crystal; system; theory; remark; result
bare a-InGaZnO4; "C atom (bonded to H, 2 C and Co; one of 5 alike) of intact adsorbed CoCp(CO)2, coverage 0.86 per nm²"; PBEsol ΔSCF on r²SCAN+rVV10 geometries; "not checked against measurements; one small patch, and a learned potential made the glass; a bond of the surface opens"; core-level C 1s binding-energy shift (relative to C bonded to H, 2 C and Co in gaseous CoCp(CO)2) -0.29 eV
bare W(110) slab; "C atom (in C2H6Si; bonded to 3 H and Si) of the adsorbed product of the step SiMe3* → SiMe2* + Me* (earlier: SiMe3(NMe2) dissociates at its bond to NMe2), coverage 0.88 per nm²"; r²SCAN ΔSCF on r²SCAN+rVV10 geometries; "not checked against measurements; the product may have lower forms"; "C 1s BE shift from C attached to 3 H and one Si in TMSDMA vapor, after addition of the adsorbate-free substrate's work function -0.89 eV; initial-state contribution to the C 1s core-level shift relative to C bonded to 3 H and Si in gas-phase SiMe3(NMe2), with the work function of the adsorbate-free surface added 1.44 eV; final-state term of ΔEB(C 1s) relative to C bonded to 3 H and Si in gaseous (CH3)3SiN(CH3)2 (adsorbate-free work function φ added to the surface EB) -2.33 eV"